When SrTaO2N (strontium tantalum oxynitride) in Pmc2_1, #26 is calculated with DFT-r2SCAN, the electronic part of the relative permittivity at the r²SCAN level is 5.88.
When PbCl2 (Pnma) is measured, the electronic permittivity is 4.5 (square of refractive index). We ran DFT-r2SCAN on cotunnite (PbCl2) in Pnma and found that its electronic part of the relative permittivity at the r²SCAN level is 4.72.
When Rb2CaCdBr6 in Fm-3m, #225 is calculated with DFT-r2SCAN, the electronic part of the relative permittivity at the r²SCAN level is 3.06.
When Cs2CaSnBr6 in P2_1/c, #14 is calculated with DFT-r2SCAN, the electronic part of the relative permittivity at the r²SCAN level is 3.45.
When CuPt-ordered Ga0.5Al0.5As is calculated with DFT-r2SCAN, the electronic part of the relative permittivity at the r²SCAN level is 9.78.
We ran DFT-r2SCAN on CsAlI4 (caesium tetraiodoaluminate) in I-4, #82 and found that its electronic part of the relative permittivity at the r²SCAN level is 3.43.
When Ca6Sn5Si7O30 in P-1, #2 is calculated with DFT-r2SCAN, the electronic part of the relative permittivity at the r²SCAN level is 3.19.
We ran DFT-r2SCAN on BeGeN2 in P41212 and found that its electronic part of the relative permittivity at the r²SCAN level is 4.78.
When Li11Sr2N5 in Cmmm, #65 is calculated with DFT-r2SCAN, the electronic part of the relative permittivity at the r²SCAN level is 5.50.
When BeSiO3 in Aem2, #39 is calculated with DFT-r2SCAN, the electronic part of the relative permittivity at the r²SCAN level is 2.52.
When Pb2MgWO6 in Fm-3m is calculated with DFT-r2SCAN, the electronic part of the relative permittivity at the r²SCAN level is 5.95.
We ran DFT-r2SCAN on BaPbHgF6 in Imm2 and found that its electronic part of the relative permittivity at the r²SCAN level is 2.93.